Calculated properties

formula	space group	system	theory	remark	ΔE vs. ferromagnetic start [meV per Cr atom]
Cr2PBr2I	Pmm2	AFM, alternating (110) planes	DFT (LDA)	doubtful: it includes the strain energy of another functional's geometry	138.9
colquiriite-type CrCaLiF6	-	treated as non-magnetic	DFT (PBEsol)	-	2162
AuInCr4S8	F-43m	spins alternating (001) planes	DFT (LDA)	doubtful: it includes the strain energy of another functional's geometry	33.06
CrLaGe3	P63/mmc	treated as non-magnetic	DFT (r2SCAN)	doubtful: it includes the strain energy of another functional's geometry	540.7
Au4Cr	I4/m	AFM, alternating (110) planes	DFT (PBEsol)	doubtful: it includes the strain energy of another functional's geometry	-69.46
NbCrN2	P-6m2	treated as non-magnetic	DFT (PBE)	doubtful: it includes the strain energy of another functional's geometry	7.03
TaCrTe4	P2/m	AFM, alternating (100) planes	vdW-DF-cx	doubtful: it includes the strain energy of another functional's geometry	-18.92